Ta$_{4}$Cr$_{3}$ (Cmmm, orthorhombic), W atom occupying a Ta lattice site (15-fold site), on 1 of 16 sublattice sites by r2SCAN → near-Fermi-level density of states (DOS, window half-width ≈ 0.4 eV) 0.774 states/eV per atom
AlBAs2 (R3m), (11-20) surface, 5.5 Å film by HSE06 (remark: doubtful: it includes the strain energy of another functional's geometry) → surface energy 0.7 J/m²
Zr$_{4}$VCN$_{4}$ (I4mm, tetragonal), (110) facet, 9.0 Å slab by HSE06 → work function Φ 2.4 eV
ZrP$_{2}$S$_{6}$ (P4$_{2}$/m, tetragonal), Sn atom occupying a P lattice site, on 1 of 8 sublattice sites by r2SCAN → c 9.580 Å, average distance from the dopant site to its 4 nearest neighbors 2.422 Å, relative change in volume per atom 3.655 %
Co$_{2}$Sn$_{3}$ (P6$_{3}$/mmc, hexagonal), (0001) facet, 6.3 Å slab by HSE06 (remark: doubtful: the k-mesh, or the interpolation on it, may be too coarse) → work function Φ 4.2 eV
BaVS$_{3}$ (Cmc2$_{1}$, orthorhombic), (110) facet, 23.0 Å slab by HISS → net magnetization 0.2 μB/atom
D0a TiCu$_{3}$, (100) facet, 8.5 Å slab by EAM (force field) → surface energy 1.6 J/m²
Mg$_{11}$AuZn$_{2}$Ga$_{2}$ (P1, triclinic), far configuration by HSE06 → near-Fermi-level density of states (DOS, window half-width ≈ 0.4 eV) 0.323 states/eV per atom
AgFeO2, (001) film, about 10 Å thick (on the ordered crystal's own axes), with Cu for the outermost Ag by PBEsol → mean NN distance 1.907 Å, separation of the outermost nuclei along the surface normal 8.114 Å, substituent–host NN distance in the slab 1.942 Å
YbZnSn, (11$\bar{2}$0) slab, thickness ≈ 9 Å by BEEF-vdW (remark: doubtful) → work function Φ 3.8 eV
Ti$_{3}$MoPt (Cmcm, orthorhombic), (010) facet, 7.9 Å slab by PBEsol → calculated electronic band gap 0.0 eV
USb (Pm$\bar{3}$m, cubic), P atom occupying a Sb lattice site, on 1 of 16 sublattice sites by r2SCAN → near-Fermi-level density of states (DOS, window half-width ≈ 0.4 eV) 1.095 states/eV per atom, spin polarization P close to the Fermi level 78.19 %, total magnetization of the cell 48.19 μ_B, maximum local spin moment 2.690 μ_B